Calculated properties

crystal & space group & system & theory & remark & result \\
\hline
wurtzite GaN & P6_3mc & Mn replacing Ga neighboring Sn replacing Ga, charge 0, spin 5/2, about C1 symmetry, nucleus: Ga with 4 N at 1.91 to 1.96 Å, 3.19 Å from the atom with the most spin & DD-PBE0 on HSE06 geometries & - & C_Q(⁶⁹Ga) -9.14 MHz; spin density integrated over the atom's Voronoi cell 0.007 electrons \\
beta-Ga2O3 & - & Fe replacing Ga neighboring S replacing O, charge +2, spin 5/2, on the O site with 3 Ga at a mean 1.91 Å and the Ga site with 6 O at a mean 2.00 Å, about C1 symmetry, nucleus: Ga with 4 O at 1.84 to 1.86 Å, 3.37 Å from the atom with the most spin & PBEsol on HSE06 geometries & the sign means little, as η is near 1 & C_Q(⁶⁹Ga) -13.7 MHz \\